DFT results

HSE06 predicts that an O vacancy near the interface of amorphous Al2O3 on bixbyite In2O3(001) (4.1 Å into the amorphous Al2O3 from interface 2, at a site bonded to 3 Al) (remark: one site in one model; one charge is only metastable; a nearby site is lower; a lower state of another sort isn't counted; not converged with the cell's size; a lower structure may be missing; this method missed its lab check; includes rebonding) has a vertical level above valence band of bixbyite In2O3 (charge +1 to +2) of 2.01 eV, a lattice relaxation energy following the vertical +1 → +2 transition of 2.76 eV and a configuration coordinate displacement ΔQ for the +2/+1 transition of 8.3 amu^½ Å.